First-principles data

Q: What does r²SCAN give for Mn on Ga's site next to interstitial Be in wurtzite GaN (P63mc) (charge +1, Cs symmetry, local vibrational mode: the 2nd highest of 7)?
A: The proportion of the vibrational mode's kinetic energy localised on the beryllium of the defect is 0.47, the proportion of the vibrational mode's kinetic energy carried by an N neighbour 1.66 Å away from the Be of the defect (greater share of 2 such neighbours) is 0.14, the fraction of the mode's kinetic energy on an N atom 1.66 Å from the defect's Be (smaller fraction of 2 such atoms) is 0.13, the fraction of the mode's kinetic energy on one N atom 1.73 Å from the defect Be atom is 0.02 and the angle between the c axis and the displacement of the defect Be atom is 88 degrees.

Task: estimate the r²SCAN result for a native O interstitial in periclase (MgO) (charge 0, D3d symmetry, local vibrational mode: the only one, mainly a stretch of O-O).
Answer: fraction of the mode's kinetic energy on one O atom 1.42 Å from the defect O atom 0.50, proportion of the vibrational mode's kinetic energy localised on the oxygen of the defect 0.49 and angle between ⟨111⟩ and the displacement of the defect O atom 0 degrees